Calculated properties

RbKO (F-43m) | DFT (PBEsol) | volume 23 Å³/atom
Li2SiN2 (I-42d) | r2SCAN meta-GGA | density 2.57 g/cm³ | cohesive energy 4.55 eV/atom
HoZnBiO (P4/nmm) | HSE06 hybrid DFT (remark: 4f levels left out) | calculated band gap 0.4 eV
K2SiTe3 (P-1) | r2SCAN+rVV10 | calculated least direct gap 1.64 eV